* L21 Co2MnAl: r2SCAN, from the optical spectrum free-carrier plasma frequency ωp 2.31 eV
* NbW4 [C2/m], (510) surface: r2SCAN meta-GGA electron work function 4.7 eV
* ScAlB3 [Cmcm]: r2SCAN meta-GGA heat of formation -0.6 eV/atom
* palmierite-type strontium orthovanadate, (11-20) face: r2SCAN meta-GGA surface formation energy 0.8 J m-2